First-principles data

| crystal | space group | system | method | remark | formation energy [eV/atom] | measured |
|---|---|---|---|---|---|---|
| hafnium orthosilicate | R-3m | - | WC | doubtful: it includes the strain energy of another functional's geometry | -2.9 | HfSiO4 (hafnon (zircon structure), I41/amd): formation enthalpy -2050.6 kJ/mol (298 K, drop solution calorimetry) |
| 2H-barium manganese trioxide | P6_3/mmc | FM | WC | doubtful: it includes the strain energy of another functional's geometry | -2.3 | - |
| Mg4Zn3O7 | R-3m | - | SevenNet-0 (machine-learned potential) | - | -2.1 | - |
| FeAuSi2 | Pmn2_1 | - | PBE | - | -0.1 | - |
| Sn3Ge2 | R-3m | - | PET-OMat-S (machine-learned potential) | doubtful: it includes the strain energy of another functional's geometry | 0.2 | - |
| Ti2ZrTa2Si5 | R3m | - | PET-OMAD-S (machine-learned potential) | - | -0.4 | - |
| Ga2PAs | P3m1 | ordering with P3m1 symmetry, 33% of pairs unlike | PBEsol | - | -0.4 | - |
| niobium iron antimonide half-Heusler | - | - | WC | - | -0.3 | - |
| Sb2Ga2N3As | Cm | - | LDA | - | 0.0 | - |
| ReMoSe4 | P-6m2 | - | PBE+D3(BJ) | - | -0.4 | - |
| PbAs2O6 | P-31m | - | MS2 | doubtful: it includes the strain energy of another functional's geometry | -1.4 | - |
| TaW3Si8 | Immm | - | SCAN | doubtful: it includes the strain energy of another functional's geometry | -0.3 | - |
| cubic double perovskite Sr2MnWO6 | - | - | PBEsol | doubtful | -2.5 | - |
| CeGa3B3 | R3m | - | PBEsol | - | 0.2 | - |
| Ge3As4 | P6_3/m | - | PBEsol | - | 0.2 | - |
| In2Ga2P3As | R3m | - | PBEsol | - | -0.2 | - |